Calculations on the (001) surface of PdHg in P213 (7.8 Å film) with r2SCAN+D3(BJ)-ATM+SOC yield an electronic density of states near the Fermi level (within about 0.2 eV) of 0.355 states/eV per atom.
Calculations on the (100) surface of La1 P2 Pd1 Rh1 in P4/nmm, no. 129 (t_film = 4.2 Å) with DFT-r2SCAN yield an electronic density of states near the Fermi level (within about 0.2 eV) of 0.799 states/eV per atom.